bixbyite In$_2$O$_3$, H in an interstitial position paired with an O interstitial, charge -1, C3 symmetry, local vibrational mode: the 4th highest of 5, mostly of atoms other than the defect's H and O; r²SCAN; squared amplitude of the normalized mass-weighted eigenvector on one O atom at a distance of 2.42 Å from the defect O 0.30; kinetic energy distribution (KED) fraction of the mode for O at 2.43 Å from the defect O (higher-share atom of 2) 0.27; E$_{kin}$(atom)/E$_{kin}$(mode) for O at 2.43 Å from the defect O (smaller ratio of 2 such atoms) 0.26
NbN (P-6m2, No. 187), Cu diffusing by the vacancy mechanism, on Nb's site, paired with a vacancy of Nb, rich limits set by the pure elements or spontaneous vacancies, ignoring other compounds; r²SCAN (remark: this method missed its lab check; diffusion in real samples may be far faster); activation energy of diffusion with equilibrium vacancies, Nb-rich 5.47 eV; activation energy of diffusion with equilibrium vacancies, N-rich 2.81 eV
interstitial molecular H$_2$ in amorphous InGaZnO$_4$ quenched at 270 K/ps, mean over sites beside voids; HSE06 (relaxed in HSE06) (remark: a learned potential made the glass; not checked against measurements); lowest single-hop migration barrier of H$_2$ in charge state 0 0.68 eV; minimum energy barrier for a single hop from H$_2$ to one H on a metal atom plus a hydroxyl, charge 0 0.49 eV
a-SiO$_2$ with a surface OH coverage of 4.1 per nm², reaction O-H* + BCl3 → O-BCl2* + HCl, 1.45 nm² cell; HSE06-D3(BJ)//r2SCAN+rVV10 (remark: r2SCAN+rVV10 missed its lab check on barriers; one patch of a glass that a learned potential made; the slab has a lower form); barrier height measured from the adsorbed state 0.38 eV; apparent activation energy relative to the separated reactants -0.49 eV
wurtzite GaN (P6$_3$mc, No. 186), Al substitutional on Ga paired with a Ga-site vacancy, charge -1, spin 1, about C1 symmetry, nucleus: Ga with 4 N at 1.92 to 1.96 Å, 1.92 Å from the atom with the most spin, the 2nd highest in isotropic coupling's size of 3 such; HSE (remark: the isotropic part lacks core polarization); smallest-magnitude principal value of the ⁶⁹Ga hyperfine tensor -50.2 MHz; middle principal value of A(⁶⁹Ga) by magnitude -51.4 MHz; largest-magnitude principal value of the ⁶⁹Ga hyperfine tensor -52.2 MHz
gas-phase dissociative electron attachment e⁻ + Hf(vinyl)(OMe)3 → Hf(vinyl)(OMe)2⁻ + OCH3; r2SCAN-D4//ωB97X-D3(BJ) (remark: not checked against measurements); E$_{th}$ (thermochemical, 0 K) 4.90 eV
ligand redistribution SiH$_2$Cl$_2$(g) + Al(C$_2$H$_5$)$_3$(g) → SiHCl$_2$CH$_2$CH$_3$(g) + AlH(C$_2$H$_5$)$_2$(g); transition-state theory with Eckart tunneling on ωB97M-V//ωB97X-D3(BJ) (remark: not checked against measurements); common logarithm of the limiting high-pressure reaction probability per collision at 100 °C -15.1; common logarithm of the limiting high-pressure reaction probability per collision at 200 °C -13.3; common logarithm of the limiting high-pressure reaction probability per collision at 300 °C -12.1; common logarithm of the limiting high-pressure reaction probability per collision at 400 °C -11.2
wurtzite AlN alloyed with B at 16.7% of the cation sites, (0001) film at +2% biaxial strain, one quasi-random Al40B8N48 cell; r2SCAN+rVV10; cell volume normalized per cation site 19.63 Å^3; lattice constant ratio (c/a) 1.554; mean u parameter 0.3858; mean biaxial stress (tension positive) 9.4 GPa
clean silicon (001) 2×1 surface with one gallium atom in the nearest like top-layer site not bonded to the site, reaction SiH3CH3(g) → SiH2CH3* + H* (dissociative adsorption) at the two atoms of one dimer (bare Si and bare Si), 2.36 nm² cell; r2SCAN+rVV10 (remark: this method missed its lab check on barriers); ΔE‡ (from the adsorbed state) 0.25 eV; TS energy vs. separated reactants -0.25 eV; reverse activation barrier E$_a$(rev) 2.14 eV
NiSi(111) slab with one H atom substituted at the Ni site 4.0 Å below its Ni/Si-terminated surface, axes b < a < c, H sits at the side of the vacancy, whose formation is included; rev-vdW-DF2; signed vertical distance of H above the clean slab's top atoms -3.90 Å; H displacement from the ideal lattice site 1.16 Å; r(H–nearest Ni) 1.58 Å; r(H–nearest Si) 1.73 Å; atoms-in-molecules (AIM) charge of hydrogen -0.39 e; maximum host-atom displacement Δr$_{max}$ 0.14 Å
NH$_2$- and NH-covered beta-phase Si$_3$N$_4$(0001) (6.0 and 6.0 per nm², respectively), surface N atom (bonded to H and Si, and to Si of the adsorbate; donating an H bond to N; level with the adsorbate-free surface's top heavy atom) beside the adsorbed product of the step N-SiCl3* + H → N-SiCl2* + HCl (earlier: SiCl4 binds at N-H and loses Cl as HCl), coverage 0.67 per nm²; r2SCAN ΔSCF on r2SCAN+rVV10 geometries (remark: its lab check passed, but had no case like this; the product may have lower forms); N 1s XPS binding energy referred to the vacuum level of the surface before adsorption and calibrated to a single measured peak 401.63 eV; ΔBE(N 1s) vs. the substrate peak 1.21 eV; initial-state component of the N 1s binding energy shift with respect to the substrate line 0.99 eV; ΔBE_final(N 1s) vs. substrate peak 0.22 eV
the reaction Al(C2H5)(acac)* → Al(acac)* + C2H5* on Al/Co-terminated CoAl(110), acac: acetylacetonate; harmonic transition-state theory on optB88-vdW//rev-vdW-DF2 (remark: the same calculation in rev-vdW-DF2 missed its lab check on barriers); log10 of the reverse rate constant in s⁻¹ at 300 °C, per site at unit coverages 8.0
the gas-phase dissociation AlCl2(OCH2CF3)⁻ → AlCl2⁻ + OCH2CF3; ωB97M-V//ωB97X-D3(BJ) (remark: not checked against measurements); dissociation energy (T = 0 K) 3.71 eV
Rh (Fm-3m, No. 225), under a constant hydrostatic pressure of 8 GPa, in tension along [100], other stresses relaxed, stress and strain counted from the hydrostatic state; r²SCAN (remark: run without spin, though a magnetic state lies lower at the highest stress; past the first instability in r2SCAN); volume strain ε$_V$ in tension at ε = 27.5% 12.4 %; volume strain ε$_V$ in tension at ε = 30% 13.8 %; volume strain ε$_V$ in tension at ε = 32.5% 15.2 %; volume strain ε$_V$ in tension at ε = 35% 16.6 %; volume strain ε$_V$ in tension at ε = 37.5% 18.0 %; volume strain ε$_V$ in tension at ε = 40% 19.5 %
Al(C$_2$H$_5$)Cl$_2$/RhAl(110) with mixed Al/Rh termination; rev-vdW-DF2 (remark: this method missed its lab check on binding energies); harmonic Gibbs free energy of adsorption at 10 Pa and 200 °C -0.62 eV; harmonic Gibbs free energy of adsorption at 10 Pa and 300 °C -0.36 eV; harmonic Gibbs free energy of adsorption at 10 Pa and 400 °C -0.10 eV
Ge (Fd-3m), recoiling Ge atom, bonded to 4 Ge, 144-atom cell at 0 K, kicked along [-1 0.19 0], 47° from pointing at a bonded neighbour, on a line that passes 1.5 Å from the Ge atom 4.5 Å ahead, one trajectory after a recoil of 20.6 eV; RPBE on r2SCAN geometries (remark: not checked against measurements); maximum potential energy along the trajectory relative to the perfect crystal 15.24 eV
RuAl (Pm-3m, No. 221), shear displacement of 1/2[1-11] across the (110) slip plane, under 3% compressive strain along the plane's normal, counting the work against that constant stress; PBEsol on r2SCAN geometries (remark: not checked against measurements); unstable stacking fault energy γ$_{usf}$ with in-plane relaxation also allowed 1206 mJ/m²
CHNH$_2$* fragmentation step giving NH$_2$* + CH* on a CoSi(100) slab with an Co/Si mixed termination; r2SCAN+rVV10//rev-vdW-DF2 (remark: the same calculation in rev-vdW-DF2 missed its lab check; the slab's lower magnetic state isn't used); intrinsic activation energy of the surface step, from the adsorbed reactant 1.39 eV
non-crystalline In–Ga–Zn oxide with [In]:[Ga]:[Zn] = 3:1:1, O atom (bonded to 2 In and 1 Zn at 1.99 to 2.09 Å), defect-free, quenched sample 2; HSE06 on r2SCAN geometries (remark: such values missed their lab check; a learned potential made the glass; the sign means little, as η is near 1); ¹⁷O quadrupolar coupling constant C_Q 2.79 MHz
H-terminated Si(111) except at the reaction site, reaction GeH4(g) → GeH3* + H* (dissociative adsorption) at two neighbouring top atoms (bare Si and bare Si), 1.15 nm² cell; rev-vdW-DF2//r2SCAN+rVV10 (remark: not checked against measurements); binding energy before reaction (negative if bound) -0.41 eV; E(product) − E(separated reactants) -2.64 eV
the reaction CH3C(C)CH3* → CH3C(C)CH2* + H* on Si-terminated TaSi2(10-12); harmonic transition-state theory on r2SCAN+rVV10//rev-vdW-DF2 (remark: the same calculation in rev-vdW-DF2 missed its lab check on barriers; the surface itself rearranges); log10 of the reverse rate constant in s⁻¹ at 300 °C, per site at unit coverages 3.9
substitutional W on the Si site 2.3 Å below the Mo/Si-terminated (110) surface of tetragonal MoSi$_2$; r2SCAN+rVV10 on rescaled rev-vdW-DF2 geometries (remark: the same calculation in rev-vdW-DF2 missed its lab check on pure metals); E$_{sub}$ (W replacing Si, solid W and Si as references) 2.71 eV; E$_{segr}$ from a like site at 4.5 Å depth to this site (negative if exothermic) -0.79 eV
a-Si$_2$N$_2$O with NH$_2$, OH and NH surface densities of 1.7, 3.4 and 3.4 nm⁻², reaction O-H* + AsH3 → O-AsH2* + H2, 1.18 nm² cell; HSE06-D3(BJ)//r2SCAN+rVV10 (remark: not checked against measurements; its edge-sharing tetrahedra may be unusually reactive; one patch of a glass that a learned potential made; the slab has a lower form); adsorbed-product state energy with respect to the isolated reactants 0.32 eV; net reaction energy with reactants and products at infinite separation 0.38 eV; reaction energy from the separated reactants to the separated products, with the surface annealed 0.26 eV; reaction energy for desorption of the gaseous product 0.06 eV
germanium (space group Fd-3m) substitutionally doped with boron to 6.8×10²⁰ atoms/cm³ (1.56 atomic percent), periodic array of neutral dopants, at the undoped r2SCAN lattice, no spin-orbit coupling, conduction band edge taken at L; HSE06 on r2SCAN geometries (remark: this method missed its lab check); Burstein–Moss shift of the undoped host at the same hole concentration in the rigid-band approximation 0.598 eV; rigid-band m*$_{opt}$ of the dopant-free host at matched hole concentration 0.291 m_0; unscreened plasma energy of the undoped host in the rigid-band approximation at the same hole concentration 1.80 eV
Si dangling bond (backed by two Si and one O) with added H near the interface of HfO2/SiO2 on Si(001), 0.6 Å into the Si from interface 1, the upper (001) face of Si against SiO2; r²SCAN (remark: one site in one model; a lower structure may be missing; the same calculation in HSE06 missed its lab check); energy of the passivation reaction with respect to free H$_2$ molecules, for a Fermi level at the center of the Si bandgap (negative values exothermic) -1.22 eV
TiO$_2$ (rutile phase, 8-f.u. supercell, 3 Ti replaced with Sn), one quasi-random cell, stress-free, space group Imm2, the ideal rutile cell's axes a ≤ b; r2SCAN+rVV10 (remark: not checked against measurements; functionals give different space groups; undoped rutile TiO2 comes out much too soft; includes local shifts around the defects); mean polar off-centring of titanium along the a axis 0.056 Å; average polar displacement of Ti along b 0.056 Å; average polar displacement of Ti along c 0.000 Å
Pca2₁ HfO$_2$ with 3.12% Sr on cation sites, compensated by vacancies on 1.56% of O sites, (001) film at +1% biaxial strain, one quasi-random Hf31SrO63 cell, single domain, axis 1 the long one and 3 along the polarization as counted from fluorite; DFT-LDA (remark: not checked against measurements); piezoelectric tensor component e$_{33}$ -1.71 C/m2; piezoelectric tensor component e$_{31}$ -1.56 C/m2; piezoelectric tensor component e$_{32}$ -1.51 C/m2; piezoelectric tensor component e$_{15}$ -0.27 C/m2; piezoelectric tensor component e$_{24}$ 0.56 C/m2
pristine TiN(100), reaction IMe → C5H7N2* + H* (by C-H scission, with the H going to the surface's N; IMe = 1,3-dimethylimidazol-2-ylidene), 1.16 nm² cell, gas at 10 Pa; transition-state theory on rev-vdW-DF2//r2SCAN+rVV10 (remark: this method missed its lab check on sticking probabilities; the product can fall back, so it assumes a further step that takes 1 s; with estimated vibrations); log10 of the net rate per site in s⁻¹ at 150 °C, ignoring competing reactions -10.8; log10 of the net rate per site in s⁻¹ at 250 °C, ignoring competing reactions -10.0; log10 of the net rate per site in s⁻¹ at 350 °C, ignoring competing reactions -10.8; log10 of the net rate per site in s⁻¹ at 450 °C, ignoring competing reactions -11.4
reaction RuO(dmpd)* → Ru(dmpd)* + O* on Ru(10-15), dmpd: 2,4-dimethylpentadienyl; optB88-vdW//rev-vdW-DF2 (remark: this method puts whole depositions too far uphill); ΔE$_{rxn}$ (species adsorbed separately) -0.56 eV
NiAl (Pm-3m), free-standing 1.29 nm diameter [100] nanowire, 32 atoms per repeat, as Al16Ni16; PBEsol on rescaled r2SCAN geometries (remark: not checked against measurements); energy per atom relative to the bulk crystal at 0 K 0.521 eV per atom; effective surface energy γ$_{eff}$ at 0 K (excess energy per nominal area) 2.30 J/m²
interstitial H at the coincidence interface of Al3Sc(111) with Ru(0001), one solute atom per 0.87 nm², matched at 3:13 surface cells, rotated by 16.1°, Ru strained by 2.7% and 2.7%; RPBE (remark: not checked against measurements; an idealized interface, with no sites tried inside the Ru); lowest segregation energy relative to an interstitial site in bulk Al$_3$Sc (negative = favored) -0.61 eV
RuCp2 adsorbed on hydroxylated wurtzite ZnO(10-10), with 3.0 terminal OH, 3.0 bridging OH and 3.0 H2O per nm², coverage 0.75 per nm², intact; r2SCAN+rVV10 (remark: not checked against measurements); energy of adsorption, negative when adsorption is favorable -0.74 eV